Calculated properties

- gaseous VCpF, name: (cyclopentadienyl)fluorovanadium: binary-encounter-Bethe (BEB) theory on Hartree-Fock orbitals with an ωB97M-V threshold (remark: not checked against measurements) total electron-impact ionization cross section at 50 eV 13.2 Å², total electron-impact ionization cross section at 70 eV 14.3 Å², total electron-impact ionization cross section at 100 eV 14.3 Å², total electron-impact ionization cross section at 200 eV 11.9 Å², total electron-impact ionization cross section at 500 eV 7.27 Å², total electron-impact ionization cross section at 1000 eV 4.49 Å²
- HfSiO4 (hafnium silicate) (space group No. 141), Au_i center: HSE06 (remark: this charge state isn't settled) distance from the Au atom to its nearest neighbour, Si (charge -3) 2.34 Å, distance from the Au atom to its nearest neighbour, Si (charge -4) 2.34 Å, distance from the Au atom to its nearest neighbour, Si (charge -5) 2.35 Å
- non-crystalline Ga-Zn oxide of metal composition Ga:Zn = 2:1, O atom (bonded to 3 Ga; 3.30 Å from the defect) at an O vacancy (charge +2; the missing O was bonded to 2 Ga and 2 Zn; nearest metals Ga at 2.1 Å, Ga at 2.3 Å, Zn at 2.4 Å, Zn at 2.7 Å and Ga at 3.6 Å): LAK on r²SCAN geometries (remark: such values missed their lab check; a learned potential made the glass) quadrupole coupling C_Q of ¹⁷O 5.10 MHz
- amorphous 1:4:1 indium-gallium-zinc oxide, O atom (bonded to 1 In and 2 Ga; 2.88 Å from the defect) at an O vacancy (charge 0; the missing O was bonded to 3 Ga; nearest metals Ga at 2.2 Å, Ga at 2.3 Å, Ga at 2.3 Å, Zn at 2.8 Å and Ga at 3.1 Å): r2SCAN (remark: not checked against measurements; a learned potential made the glass; includes a lasting rearrangement of the glass; with the core hole its sign may differ) initial-state O 1s binding-energy shift (relative to its element's mean in the defect-free film) 0.10 eV, initial-state O 1s binding-energy shift (relative to the same atom without the defect) -0.25 eV
- 2H-molybdenum diselenide, Au_i center: r²SCAN+rVV10 with HSE06 band edges (remark: a lower state may be missing; spin-orbit coupling matters here, and is left out; less sure for a partly filled d or f shell) transition level above valence band (+1/0) 1.04 eV, transition level below conduction band (+1/0) 0.35 eV
- Ga3AlP4 (space group P-43m), Ca on Al's site, an ordered alloy, in the growth that favours it most, with chemical potentials relative to the elements of -2.4 eV for Ca and -1.25 eV for Al: r²SCAN with HSE06 band edges (remark: not converged with the cell's size; the defect may not keep this charge in a larger cell; not checked against measurements) formation energy with Fermi level at valence band top (charge +2) 3.93 eV
- hydroxylated h-La2O3(0001) with 10.0 OH nm⁻², O atom (bonded to H and C, and to La of the surface; donating an H bond to O) of intact adsorbed acetylacetone (enol), coverage 0.83 per nm²: r²SCAN ΔSCF on r²SCAN+rVV10 geometries (remark: not checked against measurements; one of several forms of this termination; the surface is metastable, as it has a lower form; at best metastable, as a reacted form is lower; a bond of the surface opens) initial-state part of the O 1s shift (relative to O bonded to H and C in gaseous Hacac) -1.78 eV
- Pt2Al3 (space group P-3m1), interstitial O, having pushed one Pt off its site: r²SCAN + defect scattering theory (remark: not checked against measurements; less reliable, as a host atom has left its site; spin-orbit coupling would change it) residual resistivity in the dilute limit (averaged over directions) 35.4 μΩ cm per at.%, residual resistivity in the dilute limit (along a) 27.7 μΩ cm per at.%, residual resistivity in the dilute limit (along c) 51.0 μΩ cm per at.%